Simulation summary

TaMoC$_2$ (space group Imm2, #44), (100) face, 5.9 Å thick layer by DFT (PBEsol) -> specific surface energy 3.19 J/m2
cubic YSn$_3$, (111) face, 13.4 Å thick layer by DFT (LDA) -> specific surface energy 0.59 J/m2
TaRuCoAl (space group P4mm, #99), (110) face, 6.6 Å thick layer by MACE-MPA-0 (machine-learned potential) -> specific surface energy 1.98 J/m2
ScTaC$_2$ (space group R$\bar{3}$m, #166), (11$\bar{2}$0) face, 9.6 Å thick layer by PET-OMat-S (machine-learned potential) -> specific surface energy 2.86 J/m2
ZrTiC (space group R3m, #160), (11$\bar{2}$0) face, 6.4 Å thick layer by PET-OMAD-S (machine-learned potential) -> specific surface energy 2.46 J/m2
LaIrSi3 (space group I4mm), (100) surface, 4.3 Å film by DFT (PBE) (remark: doubtful: it includes the strain energy of another functional's geometry) -> specific surface energy 1.36 J/m2
hcp Li (space group P6$_3$/mmc, #194), (0001) face, 5.0 Å thick layer by DFT (r2SCAN) -> specific surface energy 0.52 J/m2
MnFe2Co (space group Imm2), (010) surface, 4.0 Å film by MEAM (force field) -> specific surface energy 2.05 J/m2
CdZnO$_2$ (space group R3m, #160), (11$\bar{2}$0) face, 8.4 Å thick layer by DFT (PBEsol) -> specific surface energy 0.74 J/m2
Nb3CN2 (space group P-6m2), (11-20) surface, 9.0 Å film by DFT (PBE) -> specific surface energy 2.71 J/m2
wurtzite ZnO (space group P6$_3$mc, #186), (10$\bar{1}$0) face, 5.7 Å thick layer by PET-OMat-S (machine-learned potential) -> specific surface energy 0.79 J/m2
HfZrO4 (space group P21), (001) surface, 10.4 Å film by SevenNet-l3i5 (machine-learned potential) -> specific surface energy 1.90 J/m2